First-principles data

loss of H from cyclo[C(C(C)(CH3))CHCHC(C)CHCH]* to the surface, giving cyclo[C(C(C)(CH3))CHCC(C)CHCH]* + H*, on Ru(10-11)
functional: optB88-vdW//rev-vdW-DF2
remark: not checked against measurements
reaction energy (each species adsorbed separately): 0.12 eV

W(CH3)Cl4* dissociation into WCl4* and CH3* on W(110)
functional: optB88-vdW//rev-vdW-DF2
remark: this method puts whole depositions too far uphill
reaction energy (each species adsorbed separately): -0.50 eV

amorphous MoO3, OH coverage 4.1 nm⁻² (native MoOx model), reaction O-H* + Si(nPr)(OMe)3 → O-Si(nPr)(OMe)2* + MeOH (Si(nPr)(OMe)3 = trimethoxy(propyl)silane), 1.46 nm² cell
functional: HSE06-D3(BJ)//r2SCAN+rVV10
remark: not checked against measurements; one patch of a glass that a learned potential made
reaction energy (from the separated reactants to the adsorbed products): -0.91 eV
reaction energy (from the separated reactants to the separated products): -0.59 eV
desorption energy of the gaseous product: 0.32 eV

*SiH2Br → *SiH2 + *Br over Mo(321)
functional: r2SCAN+rVV10//rev-vdW-DF2
remark: not checked against measurements
reaction energy (each species adsorbed separately): -1.59 eV